Simulation summary

Crystal, Symmetry, measured, Method, Result
rubidium sodium gold oxide RbNa2AuO2, Pnnm, -, GGA-PBE, shear modulus G 17 GPa; Young's modulus 43 GPa
Mo5Se6Cl6, P31m, -, r2SCAN+rVV10, net magnetic moment μ 0.00 μ_B/atom
intermetallic TcAl4, Cm, TcAl4 (phase not stated): density = 4.723 g/cm³ (X-ray), r²SCAN, density 4.52 g cm⁻³; energy above the lowest-energy combination of other phases -10 meV per atom; cohesion energy 4.53 eV/atom; DOS at the Fermi level 0.36 per eV per atom
niobium vanadium oxide NbVO4, P2_12_12_1, -, r2SCAN+rVV10, largest local moment 1.44 μB; magnetisation μ_0M 0.34 T; min(E_non-FM) − E_FM 20 meV per magnetic atom
(SBr3)(SO3Cl), P3, -, r2SCAN+D4, ΔE_f -0.50 eV/atom
Cs3Au2Br, P4/mmm, -, r2SCAN+rVV10, volume 37.5 Å³/atom
W3Ni3C, Fd-3m, -, r2SCAN+rVV10, volume 11.8 Å³/atom
lithium chromium oxide Li8CrO6, P6_3cm, -, r²SCAN, calculated minimum direct band gap 2.20 eV
Co2O3 (cobalt(III) oxide), P-1, -, r2SCAN+U, calculated minimum direct band gap 0.99 eV
magnesium zirconium iodide Mg2ZrI6, P2_1/m, -, HSE, calculated band gap 0.48 eV
cesium nickel fluoride CsNiF4, I4_1/a, -, r2SCAN+U, largest local moment 2.10 μB; magnetisation μ_0M 0.28 T; min(E_non-FM) − E_FM 0.0 meV per magnetic atom
sodium nickel fluoride NaNiF4, P2_1/c, -, r2SCAN+rVV10, ΔE_f -2.38 eV/atom